Compound, System, Functional, Remark, Energy of mixing from ZrTiSeS5 and ZrTiSeO5 as such sheets [meV/atom]
TiZrSeS3O2, isolated sheet, PBEsol, doubtful: the cell and its end members may not have kept one structure, 151.0
ZrTiSeSO4, sheet, PET-OMat-S (machine-learned potential), doubtful: the cell and its end members may not have kept one structure, -93.47